Calculations on orthorhombic MgCdZn4Se2Te4 [No. 21] with HSE12 yield an electron band mass of 0.14 m_0.